DFT results

When TiTa8 (I4/mmm) is calculated with PET-MAD-S 1.6 (machine-learned potential), the Hill shear modulus is 28.64 GPa, the modulus of elasticity (Hill average) is 80.13 GPa, the elastic stiffness c11 is 150.5 GPa, the elastic stiffness c12 is 122.9 GPa, the elastic stiffness c13 is 121.7 GPa and the elastic stiffness c33 is 155.2 GPa. We ran DFT (r2SCAN) on the Al_Ga defect (next to 8 Ga and 4 Hf) in ordered Hf0.5Zr0.5Ga3 (P4/mmm) (1/24 substitution) and found that its substitutional energy is -0.1 eV.